{"formula": "Cu₂HoO₄Y", "sg": "P3̄m1, No. 164", "xc": "r²SCAN", "volume per atom [A^3/atom]": 15.2}
{"formula": "Na₃PuSe₆V₂", "sg": "C2/m, No. 12", "xc": "r²SCAN", "volume per atom [A^3/atom]": 22.6}
{"formula": "CuPd₂Sr₂", "sg": "C2/c, No. 15", "xc": "r²SCAN", "volume per atom [A^3/atom]": 23.1}
{"formula": "Br₈InMn₂Tl", "sg": "C2/m, No. 12", "xc": "r2SCAN+U+rVV10", "volume per atom [A^3/atom]": 31.7}